Relaxed structures from a DFT study of a regular Si-N bond near the interface of nitrided SiO2 on the polar faces of 4H-SiC

They can include metastable forms and reference structures, such as a clean host or a free molecule. Learned potentials proposed many of the starting structures, and made any amorphous part.

A reaction's end (C83FH4N13O62Si122), relaxed in r2SCAN:
285
Lattice="11.0972 0 0 -0.4268 11.089 0 -0.4669 -0.38 26.8402" pbc="T T T"
C 7.999 0.705 0.544
C 2.037 2.062 0.72
C 3.298 7.292 0.704
C 0.218 7.953 0.697
C 10.142 2.942 0.8
C 6.354 6.518 0.76
N 5.017 1.38 0.924
C 1.227 5.061 0.867
N 8.388 8.788 0.889
N 5.418 9.569 0.867
N 2.461 10.252 0.943
N 10.555 10.973 0.9
N 7.107 3.611 0.972
N 4.205 4.288 0.975
N 9.264 5.827 1.007
Si 9.741 1.138 1.312
Si 5.04 7.856 1.284
Si 2.005 8.554 1.339
Si 10.057 9.292 1.304
Si 7.117 10.01 1.256
Si 1.588 0.326 1.365
Si 6.693 1.906 1.353
Si 3.77 2.591 1.366
Si 0.775 3.335 1.431
Si 8.789 4.139 1.434
Si 5.855 4.779 1.44
Si 2.956 5.517 1.431
Si 8.063 7.079 1.408
Si 4.151 10.761 1.363
Si -0.145 6.253 1.473
C 9.697 1.136 3.215
C 6.723 1.859 3.243
C 5.007 7.775 3.198
C 2.003 8.5 3.233
C 10.138 9.242 3.216
C 7.143 10.031 3.184
C 4.154 10.736 3.248
C 1.59 0.381 3.252
C 3.724 2.594 3.26
C 0.758 3.336 3.296
C 8.845 4.09 3.3
C 5.869 4.83 3.304
C 2.894 5.565 3.297
C -0.106 6.289 3.322
C 7.995 7.058 3.281
Si 8.851 10.491 3.85
Si 6.289 0.141 3.876
Si 3.299 0.872 3.893
Si 0.313 1.608 3.889
Si 8.421 2.355 3.891
Si 5.438 3.091 3.9
Si 2.466 3.831 3.917
Si 10.56 4.563 3.928
Si 7.572 5.329 3.924
Si 4.595 6.064 3.906
Si 1.604 6.789 3.912
Si 9.704 7.54 3.91
Si 6.713 8.299 3.859
Si 3.723 9.008 3.863
Si 0.734 9.743 3.878
C 6.288 0.138 5.775
C 3.302 0.875 5.785
C 0.314 1.611 5.781
C 8.427 2.352 5.783
C 5.442 3.094 5.787
C 2.459 3.836 5.8
C 10.564 4.57 5.806
C 7.575 5.323 5.804
C 4.592 6.064 5.792
C 1.601 6.793 5.8
C 9.705 7.538 5.796
C 6.71 8.283 5.764
C 3.724 9.004 5.768
C 0.74 9.742 5.775
C 8.851 10.485 5.757
Si 1.595 0.377 6.404
Si 9.706 1.117 6.402
Si 6.72 1.86 6.407
Si 3.737 2.6 6.414
Si 0.75 3.337 6.417
Si 8.852 4.081 6.414
Si 5.867 4.825 6.414
Si 2.886 5.564 6.418
Si -0.111 6.303 6.416
Si 7.994 7.051 6.414
Si 5.009 7.786 6.409
Si 2.02 8.518 6.418
Si 10.132 9.261 6.411
Si 7.142 10 6.399
Si 4.153 10.729 6.405
C 1.598 0.376 8.286
C 9.709 1.115 8.285
C 6.719 1.862 8.288
C 3.74 2.602 8.294
C 0.753 3.339 8.297
C 8.85 4.084 8.29
C 5.865 4.824 8.297
C 2.886 5.564 8.3
C -0.114 6.305 8.295
C 7.997 7.048 8.305
C 5.009 7.781 8.297
C 2.017 8.518 8.315
C 10.134 9.263 8.304
C 7.141 9.996 8.29
C 4.151 10.726 8.299
Si -0.101 -0.103 8.938
Si 7.999 0.632 8.922
Si 5.014 1.363 8.923
Si 2.038 2.09 8.916
Si 10.128 2.845 8.906
Si 7.144 3.59 8.922
Si 4.164 4.328 8.934
Si 1.173 5.082 8.915
Si 9.282 5.807 8.93
Si 6.288 6.549 8.933
Si 3.304 7.29 8.939
Si 8.427 8.776 8.933
Si 5.434 9.499 8.934
Si 0.305 8.021 8.95
Si 2.439 10.244 8.952
C -0.094 -0.097 10.838
C 7.997 0.635 10.806
C 5.015 1.356 10.808
C 2.051 2.083 10.79
C 10.134 2.846 10.775
C 7.146 3.591 10.805
C 4.173 4.33 10.832
C 1.18 5.091 10.791
C 9.28 5.804 10.824
C 6.292 6.55 10.83
C 3.3 7.291 10.838
C 8.428 8.784 10.828
C 5.427 9.49 10.833
C 0.291 8.013 10.861
C 2.428 10.242 10.866
Si 0.77 3.338 11.325
Si 9.712 1.132 11.436
Si 6.717 1.869 11.43
Si 3.746 2.59 11.435
Si 8.862 4.069 11.43
Si 2.885 5.561 11.438
Si 8.006 7.053 11.43
Si 7.131 10.008 11.442
Si 1.588 0.405 11.534
Si 5.888 4.821 11.462
Si -0.121 6.266 11.496
Si 5.007 7.763 11.476
Si 1.996 8.507 11.466
Si 10.132 9.285 11.474
Si 4.149 10.728 11.453
C 0.845 3.347 13.103
C 9.707 1.133 13.293
C 6.713 1.875 13.293
C 3.773 2.599 13.313
C 8.866 4.064 13.3
C 2.912 5.542 13.348
C 8.014 7.069 13.3
C 7.11 10.01 13.328
C 4.133 10.713 13.346
C 5.926 4.838 13.379
C 4.996 7.742 13.404
C 1.979 8.483 13.365
C 10.121 9.313 13.392
C 1.579 0.428 13.533
C -0.13 6.237 13.451
Si 2.455 3.795 13.848
Si 6.255 0.164 13.932
Si 8.447 2.36 13.93
Si 7.676 5.332 13.898
Si 1.605 6.7 13.917
Si 9.693 7.584 13.938
Si 3.7 8.985 13.917
Si 8.798 10.556 13.926
Si 3.331 0.903 13.997
Si 0.242 1.842 14.041
Si 5.476 3.118 13.97
Si 10.628 4.285 14.025
Si 4.607 5.991 14.031
Si 6.718 8.28 13.96
Si 0.723 9.762 14.067
C -0.21 3.044 15.348
H 6.74 8.267 15.443
F 2.52 3.842 15.452
O 7.977 5.455 15.524
O 3.637 0.98 15.621
O 8.266 2.165 15.556
H 0.506 7.163 15.572
O 3.489 8.894 15.553
O 8.547 10.723 15.572
N 6.268 0.37 15.684
N 5.397 3.109 15.736
O 4.57 5.72 15.678
N 9.589 7.749 15.679
N 1.453 6.824 15.839
N 0.74 9.441 15.847
Si 7.888 0.72 16.181
Si 5.057 1.473 16.277
H 10.378 2.914 16.288
Si 2.135 8.503 16.325
Si 8.947 6.343 16.453
Si 5.007 4.502 16.704
Si -0.626 8.802 16.74
O 10.269 5.455 16.893
Si 0.535 6.2 17.345
O 6.126 5.196 17.683
O 8.136 6.898 17.706
O 7.905 0.825 17.765
O 3.949 3.951 17.848
O 0.055 7.703 17.765
O 2.612 8.336 17.836
O 4.91 1.522 17.898
O 9.756 9.704 17.86
Si 6.833 6.383 18.509
Si 3.998 2.593 18.738
O 1.185 5.64 18.707
O 5.876 7.674 18.725
O 0.234 0.692 18.867
O 2.514 1.984 18.936
Si 7.598 0.386 19.274
O 5.998 10.35 19.342
O 2.005 10.401 19.257
Si 9.986 10.495 19.252
Si 2.449 8.853 19.359
Si 1.711 0.746 19.539
O 8.969 -0.25 19.812
Si 5.502 8.855 19.77
O 7.454 5.84 19.895
O 3.909 8.831 20.03
O 7.397 1.748 20.119
O 10.149 6.232 20.145
Si 0.686 6.387 20.113
O 1.428 7.846 20.13
O 4.6 2.788 20.219
O -0.389 9.819 20.576
Si 8.792 5.532 20.748
O 8.91 3.905 20.852
O 1.478 0.834 21.155
O 6.204 8.458 21.163
Si 7.898 2.72 21.326
O 1.2 5.647 21.448
Si 5.111 2.623 21.738
Si 0.221 10.685 21.834
O 6.528 3.403 21.883
O 5.441 1.087 22.164
O 8.554 6.145 22.213
O 7.609 10.419 22.168
O 8.624 1.846 22.486
Si 6.605 9.213 22.519
O 10.535 0.102 22.755
O 3.972 3.135 22.751
O 1.251 9.904 22.813
Si 8.972 0.346 22.995
Si 1.298 5.785 23.051
O 5.316 9.824 23.269
Si 5.281 0.253 23.543
Si 7.723 6.61 23.498
O 2.357 6.929 23.464
O 7.331 8.163 23.463
O 1.828 4.377 23.606
O 6.394 5.701 23.666
O -0.103 6.144 23.75
O 3.716 0.235 23.863
Si 3.193 3.66 24.058
Si 2.039 10.363 24.164
O 8.629 0.025 24.563
O 4.603 7.319 24.706
O 6.143 0.883 24.784
O 4.21 4.676 24.795
Si 5.305 5.86 24.839
O 8.63 6.531 24.812
Si 3.008 7.534 24.805
O 2.592 9.07 24.936
O 1.506 0.131 25.131
O 2.668 2.52 25.078
Si 10.12 6.056 25.112
O -0.04 2.167 25.209
O 8.28 2.374 25.348
Si 7.609 0.874 25.514
O 9.988 4.472 25.464
Si 1.432 1.653 25.689
Si 9.745 2.913 25.825
O 2.532 6.71 26.127
O -0.29 7.153 26.126
O 6.147 5.863 26.211
H 0.804 4.688 26.616

A reaction's end (C83FH4N13O62Si122), relaxed in r2SCAN:
285
Lattice="11.0972 0 0 -0.4268 11.089 0 -0.4669 -0.38 26.8402" pbc="T T T"
C 7.989 0.696 0.553
C 2.023 2.058 0.712
C 3.281 7.289 0.702
C 0.204 7.947 0.693
C 10.125 2.936 0.798
C 6.338 6.513 0.759
N 5.001 1.375 0.923
C 1.211 5.057 0.864
N 8.371 8.783 0.888
N 5.402 9.564 0.867
N 2.445 10.247 0.941
N 10.54 10.968 0.898
N 7.09 3.605 0.97
N 4.189 4.282 0.972
N 9.246 5.822 1.008
Si 9.727 1.132 1.313
Si 5.024 7.851 1.281
Si 1.989 8.55 1.338
Si 10.042 9.287 1.298
Si 7.101 10.004 1.256
Si 1.573 0.322 1.359
Si 6.677 1.899 1.35
Si 3.754 2.586 1.361
Si 0.76 3.33 1.425
Si 8.772 4.133 1.43
Si 5.837 4.774 1.436
Si 2.94 5.513 1.427
Si 8.045 7.074 1.406
Si 4.135 10.755 1.361
Si -0.163 6.248 1.468
C 1.573 0.376 3.248
C 9.679 1.131 3.215
C 6.704 1.853 3.241
C 4.988 7.77 3.198
C 1.986 8.495 3.232
C 10.12 9.236 3.211
C 7.123 10.025 3.185
C 4.137 10.73 3.248
C 3.707 2.588 3.257
C 0.74 3.331 3.291
C 8.825 4.085 3.297
C 5.85 4.825 3.301
C 2.877 5.561 3.294
C -0.125 6.284 3.318
C 7.975 7.054 3.279
Si 8.831 10.483 3.845
Si 6.271 0.137 3.876
Si 3.282 0.867 3.889
Si 0.295 1.602 3.883
Si 8.401 2.35 3.887
Si 5.421 3.086 3.896
Si 2.448 3.826 3.911
Si 10.541 4.558 3.92
Si 7.551 5.325 3.92
Si 4.578 6.06 3.903
Si 1.585 6.783 3.907
Si 9.684 7.535 3.905
Si 6.693 8.294 3.859
Si 3.705 9.003 3.863
Si 0.716 9.736 3.873
C 6.269 0.134 5.777
C 3.284 0.87 5.783
C 0.293 1.604 5.773
C 8.404 2.348 5.779
C 5.425 3.09 5.785
C 2.44 3.831 5.794
C 10.541 4.565 5.799
C 7.549 5.321 5.8
C 4.573 6.06 5.791
C 1.58 6.786 5.796
C 9.68 7.533 5.79
C 6.687 8.278 5.768
C 3.704 9 5.771
C 0.72 9.732 5.77
C 8.828 10.476 5.75
Si 1.574 0.367 6.391
Si 9.682 1.106 6.386
Si 6.699 1.857 6.41
Si 3.721 2.598 6.406
Si 0.728 3.332 6.402
Si 8.825 4.081 6.402
Si 5.844 4.821 6.418
Si 2.869 5.559 6.412
Si -0.136 6.3 6.406
Si 7.97 7.046 6.414
Si 4.987 7.78 6.414
Si 2.001 8.509 6.417
Si 10.109 9.254 6.405
Si 7.12 9.994 6.4
Si 4.135 10.726 6.406
C 1.576 0.362 8.27
C 9.679 1.1 8.264
C 6.697 1.86 8.3
C 3.725 2.602 8.284
C 0.727 3.334 8.283
C 8.816 4.087 8.274
C 5.838 4.819 8.308
C 2.87 5.559 8.292
C -0.142 6.306 8.282
C 7.971 7.041 8.309
C 4.983 7.773 8.308
C 1.998 8.507 8.316
C 10.11 9.256 8.299
C 7.117 9.989 8.295
C 4.133 10.724 8.304
Si -0.125 -0.109 8.923
Si 7.975 0.624 8.924
Si 4.988 1.364 8.931
Si 2.027 2.076 8.878
Si 10.082 2.834 8.856
Si 7.12 3.591 8.932
Si 4.136 4.325 8.947
Si 1.155 5.094 8.884
Si 9.259 5.802 8.928
Si 6.262 6.543 8.945
Si 0.283 8.019 8.945
Si 8.403 8.768 8.934
Si 5.411 9.49 8.942
Si 2.422 10.233 8.944
Si 3.279 7.275 8.955
C 2.037 2.067 10.737
C 10.071 2.83 10.702
C 1.155 5.106 10.744
C -0.119 -0.1 10.826
C 7.972 0.627 10.82
C 4.981 1.366 10.826
C 7.124 3.596 10.829
C 9.262 5.798 10.832
C 6.263 6.541 10.846
C 8.404 8.774 10.828
C 5.402 9.477 10.846
C 4.137 4.328 10.863
C 3.268 7.267 10.867
C 0.271 8.015 10.854
C 2.416 10.229 10.851
Si 0.72 3.332 11.13
Si 9.693 1.136 11.419
Si 6.688 1.868 11.436
Si 8.854 4.059 11.429
Si 7.981 7.044 11.439
Si 1.581 0.393 11.487
Si 3.694 2.598 11.461
Si 5.855 4.82 11.491
Si 2.829 5.536 11.495
Si -0.129 6.274 11.488
Si 4.972 7.746 11.502
Si 1.975 8.501 11.48
Si 10.108 9.278 11.467
Si 7.108 9.992 11.451
Si 4.13 10.727 11.453
C 0.715 3.32 12.85
C 9.702 1.156 13.31
C 6.672 1.877 13.306
C 8.888 4.041 13.342
C 7.99 7.055 13.305
C 7.097 9.998 13.339
C 4.129 10.718 13.339
C 3.677 2.61 13.376
C 5.897 4.829 13.425
C 2.799 5.496 13.444
C -0.133 6.25 13.447
C 4.95 7.714 13.439
C 1.958 8.505 13.361
C 10.101 9.311 13.373
C 1.581 0.418 13.469
Si 6.247 0.152 13.941
Si 0.325 1.818 13.86
Si 8.396 2.35 13.915
Si 2.174 3.709 13.883
Si -0.393 4.363 13.891
Si 7.673 5.328 13.937
Si 3.673 9 13.929
Si 8.792 10.545 13.937
Si 3.322 0.886 14.003
Si 5.416 3.114 13.998
Si 9.673 7.583 13.954
Si 6.69 8.256 13.98
Si 4.526 5.945 14.074
Si 1.561 6.772 14.078
Si 0.698 9.762 14.058
C 0.645 3.214 15.159
O 8.027 5.445 15.543
H 6.713 8.249 15.462
O 3.636 0.967 15.629
O 8.382 2.182 15.554
O 3.479 9.041 15.552
O 8.556 10.731 15.576
N 6.302 0.385 15.688
O 4.454 5.599 15.741
N 9.524 7.781 15.664
N 5.401 3.073 15.767
N 1.666 6.93 15.842
N 0.706 9.51 15.814
Si 7.924 0.745 16.189
H 0.599 3.158 16.239
Si 5.059 1.43 16.303
H 2.732 5.313 16.323
Si 2.117 8.559 16.294
Si 9.072 6.31 16.433
F 2.096 4.713 16.724
O 10.453 5.447 16.679
Si -0.615 8.784 16.7
Si 5.112 4.458 16.763
Si 0.708 6.247 17.189
O 6.239 5.236 17.627
O 0.068 7.691 17.697
O 7.921 0.877 17.768
O 8.344 6.756 17.779
O 2.564 8.566 17.826
O 9.752 9.677 17.843
O 4.913 1.45 17.921
O 4.133 3.921 17.961
Si 6.965 6.376 18.51
O 1.168 5.747 18.691
O 6.058 7.711 18.667
O 0.368 0.619 18.777
Si 4.073 2.544 18.807
O 2.552 2.034 18.997
Si 10.051 10.485 19.206
Si 7.663 0.417 19.287
Si 2.509 8.915 19.389
O 6.089 10.355 19.356
O 2.183 10.494 19.506
Si 1.759 0.78 19.598
Si 5.598 8.842 19.737
O 9.069 -0.158 19.794
O 7.456 5.814 19.935
O 4.007 8.75 19.957
O 7.442 1.773 20.137
Si 0.681 6.471 20.071
O 1.459 7.919 20.129
O 10.139 6.303 20.165
O 4.688 2.715 20.274
O -0.353 9.825 20.552
Si 8.823 5.55 20.77
O 8.965 3.92 20.876
O 1.362 0.925 21.179
O 6.257 8.435 21.151
Si 7.961 2.731 21.351
O 1.189 5.718 21.415
Si 5.185 2.601 21.797
Si 0.212 10.693 21.826
O 6.593 3.395 21.939
O 5.512 1.067 22.21
O 8.563 6.139 22.241
O 7.594 10.437 22.15
O 8.695 1.84 22.494
Si 6.619 9.207 22.509
O 10.527 0.007 22.794
O 4.028 3.112 22.787
O 1.29 9.934 22.774
Si 8.977 0.325 23.001
Si 1.299 5.797 23.014
O 5.317 9.791 23.264
O 1.849 4.375 23.524
Si 7.724 6.62 23.509
O 2.355 6.932 23.464
O 7.36 8.181 23.468
Si 5.297 0.219 23.567
O 6.378 5.732 23.667
O -0.094 6.125 23.754
O 3.73 0.234 23.87
Si 3.193 3.669 24.043
Si 2.041 10.371 24.148
O 8.615 0.006 24.566
O 4.589 7.339 24.735
O 6.131 0.839 24.827
O 4.187 4.702 24.793
Si 5.29 5.878 24.841
O 8.626 6.527 24.826
Si 2.99 7.541 24.808
O 2.568 9.075 24.933
O 1.505 0.141 25.112
O 2.644 2.546 25.072
Si 10.118 6.047 25.106
O -0.059 2.159 25.205
O 8.265 2.358 25.349
Si 7.606 0.853 25.526
O 9.973 4.464 25.465
Si 1.42 1.658 25.677
Si 9.728 2.905 25.82
O 2.508 6.715 26.127
O -0.295 7.145 26.126
O 6.136 5.858 26.211
H 0.788 4.684 26.614

A reaction's end (C83FH4N13O62Si122), relaxed in r2SCAN:
285
Lattice="11.0972 0 0 -0.4268 11.089 0 -0.4669 -0.38 26.8402" pbc="T T T"
C 8.002 0.709 0.55
C 2.042 2.066 0.721
C 3.301 7.296 0.704
C 0.222 7.956 0.697
C 10.146 2.946 0.804
C 6.357 6.522 0.761
N 5.021 1.385 0.929
C 1.231 5.065 0.871
N 8.391 8.792 0.893
N 5.421 9.573 0.871
N 2.464 10.256 0.947
N 10.559 10.977 0.904
N 7.111 3.615 0.977
N 4.209 4.292 0.978
N 9.267 5.831 1.011
Si 9.745 1.142 1.317
Si 5.043 7.86 1.287
Si 2.008 8.558 1.341
Si 10.061 9.296 1.306
Si 7.12 10.014 1.26
Si 1.592 0.331 1.368
Si 6.696 1.91 1.358
Si 3.773 2.596 1.369
Si 0.779 3.339 1.434
Si 8.793 4.142 1.438
Si 5.858 4.783 1.443
Si 2.959 5.521 1.434
Si 8.066 7.082 1.411
Si 4.154 10.765 1.367
Si -0.142 6.256 1.476
C 9.7 1.141 3.22
C 6.726 1.863 3.248
C 5.009 7.779 3.202
C 2.006 8.504 3.236
C 10.141 9.246 3.219
C 7.145 10.036 3.189
C 1.593 0.386 3.256
C 3.727 2.598 3.264
C 0.761 3.341 3.3
C 8.848 4.094 3.304
C 5.872 4.835 3.308
C 2.897 5.57 3.3
C -0.103 6.293 3.325
C 7.997 7.062 3.284
C 4.157 10.74 3.253
Si 6.292 0.146 3.881
Si 3.302 0.877 3.897
Si 0.315 1.612 3.894
Si 8.424 2.36 3.896
Si 5.44 3.096 3.904
Si 2.468 3.835 3.921
Si 10.563 4.567 3.932
Si 7.574 5.333 3.929
Si 4.598 6.069 3.91
Si 1.606 6.793 3.915
Si 9.707 7.545 3.914
Si 6.716 8.303 3.863
Si 3.725 9.012 3.867
Si 0.737 9.747 3.881
Si 8.854 10.495 3.854
C 6.291 0.143 5.779
C 3.304 0.88 5.79
C 0.316 1.616 5.786
C 8.429 2.358 5.788
C 5.444 3.099 5.792
C 2.461 3.841 5.804
C 10.566 4.575 5.811
C 7.577 5.328 5.809
C 4.593 6.069 5.797
C 1.603 6.798 5.804
C 9.707 7.543 5.8
C 6.713 8.288 5.769
C 3.726 9.009 5.772
C 0.743 9.747 5.779
C 8.854 10.49 5.762
Si 1.597 0.382 6.409
Si 9.708 1.122 6.407
Si 6.722 1.865 6.412
Si 3.739 2.605 6.419
Si 0.751 3.342 6.423
Si 8.854 4.087 6.42
Si 5.868 4.83 6.42
Si 2.887 5.569 6.424
Si -0.109 6.308 6.422
Si 7.996 7.055 6.42
Si 5.011 7.791 6.413
Si 2.022 8.523 6.423
Si 10.134 9.266 6.416
Si 7.145 10.005 6.404
Si 4.155 10.734 6.41
C 1.599 0.382 8.291
C 9.71 1.12 8.29
C 6.721 1.868 8.293
C 3.741 2.608 8.3
C 0.753 3.345 8.304
C 8.851 4.09 8.297
C 5.865 4.829 8.303
C 2.886 5.569 8.306
C -0.113 6.31 8.301
C 7.999 7.052 8.311
C 5.011 7.786 8.302
C 2.018 8.523 8.321
C 10.136 9.267 8.309
C 7.143 10.001 8.294
C 4.152 10.732 8.304
Si -0.099 -0.098 8.944
Si 8 0.637 8.927
Si 5.015 1.37 8.928
Si 2.038 2.096 8.922
Si 10.129 2.851 8.912
Si 7.145 3.596 8.929
Si 4.163 4.335 8.941
Si 1.173 5.088 8.924
Si 9.285 5.813 8.939
Si 6.29 6.554 8.938
Si 3.305 7.294 8.943
Si 8.428 8.781 8.938
Si 5.436 9.505 8.938
Si 0.306 8.026 8.957
Si 2.441 10.249 8.957
C -0.094 -0.092 10.843
C 7.998 0.64 10.811
C 5.014 1.364 10.813
C 2.05 2.089 10.797
C 10.133 2.852 10.781
C 7.147 3.598 10.812
C 4.169 4.339 10.843
C 1.178 5.098 10.802
C 9.284 5.811 10.837
C 6.293 6.555 10.834
C 3.301 7.295 10.841
C 8.429 8.79 10.832
C 5.428 9.496 10.837
C 0.293 8.017 10.87
C 2.429 10.246 10.871
Si 0.768 3.344 11.332
Si 9.713 1.138 11.441
Si 6.717 1.875 11.434
Si 3.745 2.598 11.44
Si 8.864 4.075 11.44
Si 8.007 7.06 11.437
Si 7.133 10.013 11.447
Si 1.589 0.41 11.539
Si 5.886 4.828 11.466
Si 2.879 5.571 11.454
Si -0.117 6.274 11.517
Si 5.008 7.768 11.478
Si 2 8.509 11.471
Si 10.132 9.289 11.48
Si 4.15 10.735 11.455
C 0.841 3.353 13.11
C 9.707 1.139 13.297
C 6.712 1.88 13.297
C 3.769 2.607 13.32
C 8.866 4.07 13.312
C 8.013 7.075 13.303
C 7.112 10.015 13.334
C 4.135 10.721 13.346
C 5.922 4.844 13.386
C 2.891 5.564 13.367
C 4.997 7.746 13.404
C 1.986 8.489 13.367
C 10.124 9.317 13.395
C 1.579 0.429 13.538
C -0.139 6.244 13.491
Si 2.449 3.805 13.85
Si 6.257 0.169 13.935
Si 8.445 2.365 13.934
Si 7.675 5.341 13.903
Si 3.706 8.994 13.917
Si 8.801 10.561 13.931
Si 3.329 0.908 14
Si 0.244 1.843 14.045
Si 5.476 3.122 13.972
Si 10.628 4.289 14.045
Si 4.603 5.997 14.023
Si 1.573 6.733 13.974
Si 9.69 7.592 13.959
Si 6.719 8.284 13.965
Si 0.734 9.753 14.055
C -0.198 3.04 15.359
H 6.725 8.27 15.448
F 2.52 3.859 15.461
O 7.959 5.468 15.53
O 3.636 0.986 15.624
O 8.264 2.174 15.561
O 3.521 8.911 15.554
O 8.549 10.736 15.577
N 6.269 0.374 15.688
N 5.401 3.11 15.739
O 4.545 5.715 15.688
N 9.527 7.784 15.681
N 0.771 9.366 15.81
N 1.761 6.712 15.936
H 2.628 6.163 16.053
Si 7.889 0.728 16.186
Si 5.057 1.472 16.281
H 10.393 2.907 16.301
Si 2.179 8.492 16.337
Si 8.948 6.357 16.442
Si 5.026 4.495 16.711
Si -0.606 8.779 16.702
O 10.299 5.477 16.807
Si 0.563 6.211 17.273
O 6.138 5.201 17.679
O 8.174 6.863 17.739
O 0.103 7.7 17.708
O 7.902 0.832 17.769
O 9.815 9.698 17.839
O 4.906 1.526 17.901
O 3.959 3.959 17.854
O 2.653 8.424 17.853
Si 6.852 6.375 18.522
Si 4.007 2.601 18.749
O 1.175 5.644 18.664
O 5.897 7.671 18.729
O 0.259 0.689 18.862
O 2.52 2.009 18.966
Si 10.016 10.485 19.235
Si 7.616 0.374 19.278
O 2.047 10.434 19.339
Si 2.469 8.877 19.389
O 6.007 10.345 19.351
Si 1.719 0.768 19.57
Si 5.519 8.847 19.78
O 8.561 10.805 19.784
O 7.448 5.82 19.913
O 7.433 1.731 20.134
O 10.149 6.232 20.125
Si 0.688 6.386 20.076
O 1.429 7.849 20.103
O 3.929 8.813 20.061
O 4.632 2.797 20.221
O -0.369 9.825 20.574
Si 8.803 5.529 20.749
O 8.932 3.902 20.859
O 1.446 0.871 21.178
O 6.233 8.451 21.167
Si 7.926 2.713 21.337
O 1.202 5.659 21.424
Si 5.134 2.62 21.742
Si 0.224 10.69 21.839
O 6.555 3.393 21.892
O 5.454 1.081 22.162
O 8.57 6.149 22.213
O 7.614 10.43 22.166
O 8.657 1.847 22.499
Si 6.622 9.215 22.522
O 10.54 0.07 22.779
O 3.993 3.13 22.753
O 1.273 9.913 22.803
Si 8.981 0.341 23.007
Si 1.306 5.788 23.029
O 5.328 9.821 23.269
Si 5.293 0.25 23.543
Si 7.737 6.614 23.497
O 2.361 6.93 23.456
O 7.355 8.171 23.468
O 1.843 4.378 23.573
O 6.404 5.711 23.665
O -0.091 6.137 23.746
O 3.73 0.236 23.868
Si 3.201 3.663 24.048
Si 2.05 10.366 24.162
O 8.631 0.02 24.573
O 4.605 7.324 24.701
O 6.15 0.884 24.785
O 4.215 4.684 24.788
Si 5.311 5.867 24.836
O 8.642 6.527 24.812
Si 3.009 7.534 24.801
O 2.592 9.07 24.934
O 1.517 0.136 25.128
O 2.668 2.531 25.073
Si 10.133 6.055 25.109
O -0.038 2.165 25.211
O 8.285 2.375 25.351
Si 7.613 0.875 25.52
O 9.998 4.472 25.467
Si 1.438 1.657 25.687
Si 9.75 2.914 25.828
O 2.539 6.711 26.126
O -0.282 7.154 26.126
O 6.148 5.869 26.211
H 0.808 4.691 26.621
